DFT results

Formula & Space group & Case & Method & Remark & Result & measured \\
\hline
Rb2Cs2OBr2 & I4/mmm & - & HSE & - & energy of mixing from Rb4OBr2 and Cs4OBr2 in the I4/mmm structure -27.41 meV/atom & - \\
C11b PdTi2 & - & gold atom occupying a palladium lattice site, 1-in-9 replacement & HISS & doubtful: it relaxed to a cell whose proportions differ from the given one's by over 8% & density of states within about 0.4 eV of the Fermi level 0.481 states/eV per atom & - \\
Hf-Fe-Al compound Hf2Fe3Al & P6_3/mmc & - & PBEsol+SOC & - & density of states within about 0.4 eV of the Fermi level 0.678 states/eV per atom; largest spin moment on one atom 1.410 μB; largest orbital moment on one atom, in size 0.045 μB & - \\
Co-Sn compound Co2Sn3 & P6_3/mmc & (0001) surface plane, 6.3 Å thick & r2SCAN+rVV10 & - & calculated band gap 0.00 eV & - \\
Sn2V2S3Se5 & - & neutral sulfur vacancy defect (site 1 of 3) in a sheet, 36-site supercell, all Δμ = 0 relative to the elemental phases & SevenNet-0 (machine-learned potential) & - & defect formation energy 1.20 eV & - \\
Pd2Si (dipalladium silicide) & P31m & cadmium atom occupying a palladium lattice site (11-fold site), 1-in-18 replacement & r2SCAN+rVV10 & - & density of states within about 0.4 eV of the Fermi level 0.153 states/eV per atom & - \\
Sb4STe5 & - & neutral tellurium vacancy defect (site 5 of 5) in a sheet, simulation box of 20 atoms & GGA-PBEsol & doubtful & ionization energy 4.65 eV & - \\
barium yttrium sulfide BaY2S3 & P-3m1 & - & GGA-PBEsol & - & bulk modulus 80 GPa & - \\
Co-Ag-Cu compound CoAg3Cu2 & C2/m & - & GGA-PBEsol & - & calculated band gap 0.00 eV & - \\
MgCr4S8 & R-3m & Fe substituting for Cr (site 2 of 2), 1 in 8 & mBEEF & - & density of states within about 0.4 eV of the Fermi level 0.390 states/eV per atom; spin polarisation near the Fermi level 62.02 %; net spin moment of the cell 20.07 μB; largest spin moment on one atom 3.021 μB & - \\
Pt-Cu-Sn compound Pt4Cu3Sn & I4/mmm & (100) surface plane, 6.0 Å thick & HSE & - & work function 4.84 eV & - \\
Ta-Cr compound Ta7Cr6 & R-3m & (10-11) surface plane, 4.2 Å thick & r2SCAN+rVV10 & - & work function 3.99 eV & - \\
copper phosphide Cu5P2 & Ibam & (010) surface plane, 11.1 Å thick & HSE & doubtful: it includes the strain energy of another functional's geometry & surface energy 0.92 J/m2 & - \\
magnesium nickel boride Mg8NiB31 & Cm & - & mBEEF & - & calculated gap between filled and empty levels 0.000 eV & - \\
Fe-Co-Ni compound Fe5Co4Ni & P4/m & - & GGA-PBEsol & - & lattice constant a 6.231 Å; lattice constant c 2.822 Å & - \\
scandium silver indium oxide ScAg2InO4 & P-3m1 & (10-10) surface plane, 11.2 Å thick & GGA-PBEsol & - & surface energy 0.75 J/m2 & - \\
Hf2CBi & P6_3/mmc & (11-20) surface plane, 8.5 Å thick & AM05 & doubtful: it includes the strain energy of another functional's geometry & surface energy 1.84 J/m2 & - \\
gold cobalt sulfide AuCoS2 & R-3m & (10-10) surface plane, 3.8 Å thick & HSE & - & net moment 0.17 μB/atom & - \\
copper tin telluride Cu2SnTe3 & Imm2 & (100) surface plane, 8.6 Å thick & HSE & doubtful: it includes the strain energy of another functional's geometry & surface energy 0.40 J/m2 & - \\
SiO2 (silicon(IV) oxide) & Ibam & copper atom occupying a silicon lattice site (site 1 of 2), 1-in-12 replacement & HSE & - & calculated widest gap near the Fermi level 4.740 eV; calculated gap between filled and empty levels 1.902 eV; net spin moment of the cell 3 μB; largest spin moment on one atom 1.169 μB & undoped SiO2 (amorphous, fused silica): band gap 9.0 eV (298 K) \\
Ni-Li-Cu compound Ni7Li4Cu & Pm & - & r²SCAN & - & net moment 0.27 μB/atom & - \\
Co-Ir-Cu-Al compound Co3Ir3Cu2Al6 & Pm & - & GGA-PBEsol & - & density 9.440 g/cm³; mean distance to the nearest neighbour 2.523 Å; lattice constant a 4.643 Å; lattice constant b 2.729 Å; lattice constant c 14.57 Å; β of the conventional cell 96.57 ° & - \\
Ca2Pd2Ge & C2/c & - & GGA-PBEsol & - & volume 20.7 Å³/atom & - \\
Al3GaN3As & P3m1 & - & HSE03+SOC & - & calculated band gap 0.00 eV & - \\